Calculated properties

Y on Zr's site next to interstitial H in monoclinic ZrO2 (P21/c) (charge +1, spin 1/2, about C1 symmetry, nucleus: Zr with 7 O at 2.06 to 2.31 Å, 2.13 Å from the atom with the most spin) was studied in DD-PBE0 on HSE06 geometries (remark: a lower, rearranged state exists; the sign means little, as η is near 1), where its ⁹¹Zr quadrupole coupling constant C$_{Q}$ equals -24.5 MHz. Within PBEsol on HSE06 geometries, the H–La complex (H$_\text{i}$–La$_\text{Zr}$) in HZO (Pc, no. 7) (polar orthorhombic phase, Hf and Zr in alternate (001) planes, charge -1, spin 1/2, about C1 symmetry, nucleus: Zr with 7 O at 2.12 to 2.38 Å and 1 H at 2.43 Å, with the most spin) (remark: not checked against measurements; this charge is never the stable one) is found to have a ⁹¹Zr quadrupole coupling constant C$_{Q}$ of -16.4 MHz.